Within r2SCAN+rVV10, the reaction HfCl4 → HfCl3* + Cl* (dissociative adsorption) on clean Pt(111) (1.07 nm² cell) (remark: its electronic state is in doubt) is found to have a Bader charge of the reacting Pt atom at the transition state of 0.04 e, a Bader charge of the reacting Hf atom at the transition state of 2.29 e and a Bader charge of the reacting Cl atom at the transition state of -0.38 e.